DFT results

With r2SCAN, we obtain for Lu3ScC2F4 (Cm) a lowest Γ-point phonon frequency excluding acoustic modes (imaginary reported as negative) of 98.70 cm⁻¹.